Crystal & Case & Method & Remark & Result \\
\hline
oxygen vacancy, low-density amorphous InGaZnO4, 5.53 g/cc & 168-atom sample no. 1 & DD-PBE0 + transition-state theory with r2SCAN prefactors & a learned potential made the glass; not checked against measurements & log10 of the defect diffusion coefficient in cm²/s at 100 °C, with the Fermi level at the CBM and trapping at charge 0 -30.8; log10 of the defect diffusion coefficient in cm²/s at 200 °C, with the Fermi level at the CBM and trapping at charge 0 -24.3; log10 of the defect diffusion coefficient in cm²/s at 300 °C, with the Fermi level at the CBM and trapping at charge 0 -20.1; log10 of the defect diffusion coefficient in cm²/s at 400 °C, with the Fermi level at the CBM and trapping at charge 0 -17.1 \\
a-Ga-Zn-O (Ga:Zn = 1:5) containing an H_i defect & 150-atom sample no. 2 & DD-PBE0 + transition-state theory with r2SCAN prefactors & a learned potential made the glass; the activation energy is too high, to judge by measurements & log10 of the defect diffusion coefficient in cm²/s for charge state +1 at 100 °C -18.6; log10 of the defect diffusion coefficient in cm²/s for charge state +1 at 200 °C -14.9; log10 of the defect diffusion coefficient in cm²/s for charge state +1 at 300 °C -12.5; log10 of the defect diffusion coefficient in cm²/s for charge state +1 at 400 °C -10.9 \\
a-Ga-Zn-O (Ga:Zn = 2:1) containing an H_i defect & 168-atom sample no. 6 & r2SCAN + transition-state theory & a learned potential made the glass; the activation energy is too high, to judge by measurements & log10 of the defect diffusion coefficient in cm²/s for charge state +1 at 100 °C -18.4; log10 of the defect diffusion coefficient in cm²/s for charge state +1 at 200 °C -14.8; log10 of the defect diffusion coefficient in cm²/s for charge state +1 at 300 °C -12.4; log10 of the defect diffusion coefficient in cm²/s for charge state +1 at 400 °C -10.7 \\
oxygen vacancy (V_O) in amorphous indium gallium zinc oxide with In:Ga:Zn = 2:1:3 & 162-atom sample no. 2 & HSE06 (relaxed in HSE06) + transition-state theory with r2SCAN prefactors & a learned potential made the glass; not checked against measurements; the highest saddle's energy is only estimated; corrected for the glass's own relaxation & log10 of the defect diffusion coefficient in cm²/s for charge state +2 at 100 °C -12.0; log10 of the defect diffusion coefficient in cm²/s for charge state +2 at 200 °C -9.6; log10 of the defect diffusion coefficient in cm²/s for charge state +2 at 300 °C -8.0; log10 of the defect diffusion coefficient in cm²/s for charge state +2 at 400 °C -6.9 \\
O-site vacancy in 1:1 In:Zn amorphous oxide (cation atomic ratio) & 162-atom sample no. 1 & HSE06 + transition-state theory with r2SCAN prefactors & a learned potential made the glass; not checked against measurements; corrected for the glass's own relaxation & log10 of the defect diffusion coefficient in cm²/s for charge state +2 at 100 °C -16.3; log10 of the defect diffusion coefficient in cm²/s for charge state +2 at 200 °C -13.2; log10 of the defect diffusion coefficient in cm²/s for charge state +2 at 300 °C -11.2; log10 of the defect diffusion coefficient in cm²/s for charge state +2 at 400 °C -9.8 \\
an O vacancy in amorphous In-Ga-Zn oxide (In:Ga:Zn = 3:1:1) & mean over samples & HISS + transition-state theory with r2SCAN prefactors & a learned potential made the glass; not checked against measurements & log10 of the defect diffusion coefficient in cm²/s at 100 °C, with the Fermi level at the CBM and trapping at charge 0 -22.0; log10 of the defect diffusion coefficient in cm²/s at 200 °C, with the Fermi level at the CBM and trapping at charge 0 -17.5; log10 of the defect diffusion coefficient in cm²/s at 300 °C, with the Fermi level at the CBM and trapping at charge 0 -14.6; log10 of the defect diffusion coefficient in cm²/s at 400 °C, with the Fermi level at the CBM and trapping at charge 0 -12.6 \\
H interstitial in 2:2:1 (In:Ga:Zn) amorphous In-Ga-Zn oxide & 168-atom sample no. 6 & HSE06 (relaxed in HSE06) + transition-state theory with r2SCAN prefactors & a learned potential made the glass; the activation energy is too high, to judge by measurements; corrected for the glass's own relaxation & log10 of the defect diffusion coefficient in cm²/s for charge state +1 at 100 °C -18.6; log10 of the defect diffusion coefficient in cm²/s for charge state +1 at 200 °C -14.9; log10 of the defect diffusion coefficient in cm²/s for charge state +1 at 300 °C -12.6; log10 of the defect diffusion coefficient in cm²/s for charge state +1 at 400 °C -10.9 \\
an O vacancy in amorphous In-Zn oxide (In:Zn = 1:3) & 153-atom sample no. 6 & HSE06 + transition-state theory with r2SCAN prefactors & a learned potential made the glass; not checked against measurements; corrected for the glass's own relaxation & log10 of the defect diffusion coefficient in cm²/s for charge state +2 at 100 °C -19.2; log10 of the defect diffusion coefficient in cm²/s for charge state +2 at 200 °C -15.1; log10 of the defect diffusion coefficient in cm²/s for charge state +2 at 300 °C -12.5; log10 of the defect diffusion coefficient in cm²/s for charge state +2 at 400 °C -10.8 \\
oxygen vacancy (V_O) in amorphous indium gallium zinc oxide with In:Ga:Zn = 2:3:1 & 174-atom sample no. 2 & DD-PBE0 + transition-state theory with r2SCAN prefactors & a learned potential made the glass; not checked against measurements; the highest saddle's energy is only estimated; corrected for the glass's own relaxation & log10 of the defect diffusion coefficient in cm²/s at 100 °C, with the Fermi level at the CBM and trapping at charge 0 -31.3; log10 of the defect diffusion coefficient in cm²/s at 200 °C, with the Fermi level at the CBM and trapping at charge 0 -24.8; log10 of the defect diffusion coefficient in cm²/s at 300 °C, with the Fermi level at the CBM and trapping at charge 0 -20.6; log10 of the defect diffusion coefficient in cm²/s at 400 °C, with the Fermi level at the CBM and trapping at charge 0 -17.7 \\
O-site vacancy in 5:1 Ga:Zn amorphous oxide (cation atomic ratio) & 174-atom sample no. 6 & HSE06 + transition-state theory with r2SCAN prefactors & a learned potential made the glass; not checked against measurements & log10 of the defect diffusion coefficient in cm²/s at 100 °C, with the Fermi level at the CBM and trapping at charge 0 -35.4; log10 of the defect diffusion coefficient in cm²/s at 200 °C, with the Fermi level at the CBM and trapping at charge 0 -27.7; log10 of the defect diffusion coefficient in cm²/s at 300 °C, with the Fermi level at the CBM and trapping at charge 0 -22.7; log10 of the defect diffusion coefficient in cm²/s at 400 °C, with the Fermi level at the CBM and trapping at charge 0 -19.2 \\
H interstitial in 2:1:2 (In:Ga:Zn) amorphous In-Ga-Zn oxide & 161-atom sample no. 2 & DD-PBE0 + transition-state theory with r2SCAN prefactors & a learned potential made the glass; the activation energy is too high, to judge by measurements & log10 of the defect diffusion coefficient in cm²/s for charge state +1 at 100 °C -21.5; log10 of the defect diffusion coefficient in cm²/s for charge state +1 at 200 °C -17.1; log10 of the defect diffusion coefficient in cm²/s for charge state +1 at 300 °C -14.3; log10 of the defect diffusion coefficient in cm²/s for charge state +1 at 400 °C -12.2 \\
an O vacancy in amorphous In-Ga oxide (In:Ga = 2:1) & 180-atom sample no. 6 & HSE06 + transition-state theory with r2SCAN prefactors & a learned potential made the glass; not checked against measurements; corrected for the glass's own relaxation & log10 of the defect diffusion coefficient in cm²/s for charge state +2 at 100 °C -22.6; log10 of the defect diffusion coefficient in cm²/s for charge state +2 at 200 °C -18.1; log10 of the defect diffusion coefficient in cm²/s for charge state +2 at 300 °C -15.2; log10 of the defect diffusion coefficient in cm²/s for charge state +2 at 400 °C -13.1 \\
O-site vacancy in 1:2 Ga:Zn amorphous oxide (cation atomic ratio) & 156-atom sample no. 5 & DD-PBE0 + transition-state theory with r2SCAN prefactors & a learned potential made the glass; not checked against measurements & log10 of the defect diffusion coefficient in cm²/s at 100 °C, with the Fermi level at the CBM and trapping at charge 0 -39.4; log10 of the defect diffusion coefficient in cm²/s at 200 °C, with the Fermi level at the CBM and trapping at charge 0 -30.9; log10 of the defect diffusion coefficient in cm²/s at 300 °C, with the Fermi level at the CBM and trapping at charge 0 -25.4; log10 of the defect diffusion coefficient in cm²/s at 400 °C, with the Fermi level at the CBM and trapping at charge 0 -21.5 \\
O-site vacancy in 1:5 In:Ga amorphous oxide (cation atomic ratio) & 180-atom sample no. 3 & r2SCAN + transition-state theory & a learned potential made the glass; not checked against measurements; corrected for the glass's own relaxation & log10 of the defect diffusion coefficient in cm²/s at 100 °C, with the Fermi level at the CBM and trapping at charge 0 -23.2; log10 of the defect diffusion coefficient in cm²/s at 200 °C, with the Fermi level at the CBM and trapping at charge 0 -18.8; log10 of the defect diffusion coefficient in cm²/s at 300 °C, with the Fermi level at the CBM and trapping at charge 0 -15.9; log10 of the defect diffusion coefficient in cm²/s at 400 °C, with the Fermi level at the CBM and trapping at charge 0 -13.9 \\
oxygen vacancy (V_O) in amorphous indium gallium zinc oxide with In:Ga:Zn = 1:3:6 & 154-atom sample no. 1 & r2SCAN + transition-state theory & a learned potential made the glass; not checked against measurements & log10 of the defect diffusion coefficient in cm²/s for charge state +2 at 100 °C -20.7; log10 of the defect diffusion coefficient in cm²/s for charge state +2 at 200 °C -16.4; log10 of the defect diffusion coefficient in cm²/s for charge state +2 at 300 °C -13.7; log10 of the defect diffusion coefficient in cm²/s for charge state +2 at 400 °C -11.8 \\
oxygen vacancy (V_O) in amorphous indium gallium zinc oxide with In:Ga:Zn = 1:3:2 & 168-atom sample no. 7 & DD-PBE0 + transition-state theory with r2SCAN prefactors & a learned potential made the glass; not checked against measurements & log10 of the defect diffusion coefficient in cm²/s at 100 °C, with the Fermi level at the CBM and trapping at charge 0 -45.2; log10 of the defect diffusion coefficient in cm²/s at 200 °C, with the Fermi level at the CBM and trapping at charge 0 -35.7; log10 of the defect diffusion coefficient in cm²/s at 300 °C, with the Fermi level at the CBM and trapping at charge 0 -29.5; log10 of the defect diffusion coefficient in cm²/s at 400 °C, with the Fermi level at the CBM and trapping at charge 0 -25.1 \\
an O vacancy in amorphous In-Zn oxide (In:Zn = 2:1) & mean over samples & HISS + transition-state theory with r2SCAN prefactors & a learned potential made the glass; not checked against measurements & log10 of the defect diffusion coefficient in cm²/s at 100 °C, with the Fermi level at the CBM and trapping at charge 0 -17.8; log10 of the defect diffusion coefficient in cm²/s at 200 °C, with the Fermi level at the CBM and trapping at charge 0 -14.2; log10 of the defect diffusion coefficient in cm²/s at 300 °C, with the Fermi level at the CBM and trapping at charge 0 -11.9; log10 of the defect diffusion coefficient in cm²/s at 400 °C, with the Fermi level at the CBM and trapping at charge 0 -10.2 \\
a-In-Ga-O (In:Ga = 3:1) containing an H_i defect & 180-atom sample no. 2 & HISS + transition-state theory with r2SCAN prefactors & a learned potential made the glass; the activation energy is too high, to judge by measurements & log10 of the defect diffusion coefficient in cm²/s for charge state +1 at 100 °C -18.3; log10 of the defect diffusion coefficient in cm²/s for charge state +1 at 200 °C -14.8; log10 of the defect diffusion coefficient in cm²/s for charge state +1 at 300 °C -12.4; log10 of the defect diffusion coefficient in cm²/s for charge state +1 at 400 °C -10.8 \\
an O vacancy in amorphous In-Ga-Zn oxide (In:Ga:Zn = 5:1:3) & 168-atom sample no. 5 & HSE06 + transition-state theory with r2SCAN prefactors & a learned potential made the glass; not checked against measurements & log10 of the defect diffusion coefficient in cm²/s at 100 °C, with the Fermi level at the CBM and trapping at charge 0 -20.0; log10 of the defect diffusion coefficient in cm²/s at 200 °C, with the Fermi level at the CBM and trapping at charge 0 -16.0; log10 of the defect diffusion coefficient in cm²/s at 300 °C, with the Fermi level at the CBM and trapping at charge 0 -13.4; log10 of the defect diffusion coefficient in cm²/s at 400 °C, with the Fermi level at the CBM and trapping at charge 0 -11.6 \\
O-site vacancy in 1:1 Ga:Zn amorphous oxide (cation atomic ratio) & 162-atom sample no. 3 & r2SCAN + transition-state theory & a learned potential made the glass; not checked against measurements & log10 of the defect diffusion coefficient in cm²/s for charge state +2 at 100 °C -20.3; log10 of the defect diffusion coefficient in cm²/s for charge state +2 at 200 °C -15.9; log10 of the defect diffusion coefficient in cm²/s for charge state +2 at 300 °C -13.2; log10 of the defect diffusion coefficient in cm²/s for charge state +2 at 400 °C -11.3 \\
oxygen vacancy (V_O) in amorphous indium gallium zinc oxide with In:Ga:Zn = 1:2:1 & 171-atom sample no. 1 & HSE06 + transition-state theory with r2SCAN prefactors & a learned potential made the glass; not checked against measurements & log10 of the defect diffusion coefficient in cm²/s at 100 °C, with the Fermi level at the CBM and trapping at charge 0 -22.0; log10 of the defect diffusion coefficient in cm²/s at 200 °C, with the Fermi level at the CBM and trapping at charge 0 -17.4; log10 of the defect diffusion coefficient in cm²/s at 300 °C, with the Fermi level at the CBM and trapping at charge 0 -14.4; log10 of the defect diffusion coefficient in cm²/s at 400 °C, with the Fermi level at the CBM and trapping at charge 0 -12.4 \\
a-In-Ga-O (In:Ga = 1:2) containing an H_i defect & 180-atom sample no. 7 & HSE06 + transition-state theory with r2SCAN prefactors & a learned potential made the glass; the activation energy is too high, to judge by measurements & log10 of the defect diffusion coefficient in cm²/s for charge state +1 at 100 °C -19.0; log10 of the defect diffusion coefficient in cm²/s for charge state +1 at 200 °C -15.4; log10 of the defect diffusion coefficient in cm²/s for charge state +1 at 300 °C -13.0; log10 of the defect diffusion coefficient in cm²/s for charge state +1 at 400 °C -11.4 \\
H interstitial in 1:4:1 (In:Ga:Zn) amorphous In-Ga-Zn oxide & 174-atom sample no. 6 & HISS + transition-state theory with r2SCAN prefactors & a learned potential made the glass; the activation energy is too high, to judge by measurements & log10 of the defect diffusion coefficient in cm²/s for charge state +1 at 100 °C -21.7; log10 of the defect diffusion coefficient in cm²/s for charge state +1 at 200 °C -17.3; log10 of the defect diffusion coefficient in cm²/s for charge state +1 at 300 °C -14.5; log10 of the defect diffusion coefficient in cm²/s for charge state +1 at 400 °C -12.5 \\
oxygen vacancy (V_O) in amorphous indium gallium zinc oxide with In:Ga:Zn = 3:2:1 & 174-atom sample no. 6 & HSE06 (relaxed in HSE06) + transition-state theory with r2SCAN prefactors & a learned potential made the glass; not checked against measurements & log10 of the defect diffusion coefficient in cm²/s for charge state +2 at 100 °C -19.2; log10 of the defect diffusion coefficient in cm²/s for charge state +2 at 200 °C -15.0; log10 of the defect diffusion coefficient in cm²/s for charge state +2 at 300 °C -12.2; log10 of the defect diffusion coefficient in cm²/s for charge state +2 at 400 °C -10.3 \\
an O vacancy in amorphous In-Ga-Zn oxide (In:Ga:Zn = 3:1:2) & 168-atom sample no. 6 & HSE06 (relaxed in HSE06) + transition-state theory with r2SCAN prefactors & a learned potential made the glass; not checked against measurements; corrected for the glass's own relaxation; a lower path may be missing & log10 of the defect diffusion coefficient in cm²/s for charge state +2 at 100 °C -20.7; log10 of the defect diffusion coefficient in cm²/s for charge state +2 at 200 °C -16.5; log10 of the defect diffusion coefficient in cm²/s for charge state +2 at 300 °C -13.8; log10 of the defect diffusion coefficient in cm²/s for charge state +2 at 400 °C -11.9 \\
an O vacancy in amorphous In-Ga-Zn oxide (In:Ga:Zn = 1:1:4) & 156-atom sample no. 5 & DD-PBE0 + transition-state theory with r2SCAN prefactors & a learned potential made the glass; not checked against measurements; the highest saddle's energy is only estimated; corrected for the glass's own relaxation & log10 of the defect diffusion coefficient in cm²/s for charge state +2 at 100 °C -20.3; log10 of the defect diffusion coefficient in cm²/s for charge state +2 at 200 °C -16.4; log10 of the defect diffusion coefficient in cm²/s for charge state +2 at 300 °C -13.8; log10 of the defect diffusion coefficient in cm²/s for charge state +2 at 400 °C -11.9 \\
a-In-Ga-O (In:Ga = 1:1) containing an H_i defect & 180-atom sample no. 2 & r2SCAN + transition-state theory & a learned potential made the glass; the activation energy is too high, to judge by measurements & log10 of the defect diffusion coefficient in cm²/s for charge state +1 at 100 °C -18.1; log10 of the defect diffusion coefficient in cm²/s for charge state +1 at 200 °C -14.6; log10 of the defect diffusion coefficient in cm²/s for charge state +1 at 300 °C -12.4; log10 of the defect diffusion coefficient in cm²/s for charge state +1 at 400 °C -10.8 \\
H interstitial in 1:1:2 (In:Ga:Zn) amorphous In-Ga-Zn oxide & 162-atom sample no. 8 & HISS + transition-state theory with r2SCAN prefactors & a learned potential made the glass; the activation energy is too high, to judge by measurements & log10 of the defect diffusion coefficient in cm²/s for charge state +1 at 100 °C -17.2; log10 of the defect diffusion coefficient in cm²/s for charge state +1 at 200 °C -13.9; log10 of the defect diffusion coefficient in cm²/s for charge state +1 at 300 °C -11.8; log10 of the defect diffusion coefficient in cm²/s for charge state +1 at 400 °C -10.4 \\
interstitial H in amorphous In-Sn-Zn oxide (In:Sn:Zn = 3:1:2) & 145-atom sample no. 1 & HSE06 + transition-state theory with r2SCAN prefactors & a learned potential made the glass; the activation energy is too high, to judge by measurements & log10 of the defect diffusion coefficient in cm²/s for charge state +1 at 100 °C -17.8; log10 of the defect diffusion coefficient in cm²/s for charge state +1 at 200 °C -14.6; log10 of the defect diffusion coefficient in cm²/s for charge state +1 at 300 °C -12.4; log10 of the defect diffusion coefficient in cm²/s for charge state +1 at 400 °C -10.9 \\